Computed values

## amorphous InGaZnO$_{4}$ quenched at 270 K/ps, H atom (of a hydroxyl; nearest O at 0.975 and 2.25 Å; its O has Ga at 1.85 Å (which has 4 O), Zn at 1.99 Å (4 O)) at an O vacancy holding two H (charge +2; as one H on metal and a hydroxyl; the missing O was bonded to 1 In, 1 Ga and 2 Zn; nearest metals Ga at 1.8 Å, In at 2.1 Å, Zn at 2.4 Å, Zn at 2.5 Å and In at 3.5 Å)
DFT (r2SCAN) results
remark: such values missed their lab check, which had only other elements; a learned potential made the glass
quadrupole coupling C_Q of ²H: 0.267 MHz
field-gradient asymmetry η: 0.03